First-principles data

Crystal	Space group	System	Theory	Result
Ti3TaSi4	Pmmm, orthorhombic	-	GGA-PBEsol	DOS within ~0.2 eV of E_F 0.579 states/eV per atom
Cs2LiGaH4F2	C2/m, monoclinic	-2% uniaxial strain along [001]	PET-MAD-S 1.6 (machine-learned potential)	cell volume per atom 16.4 Å³/atom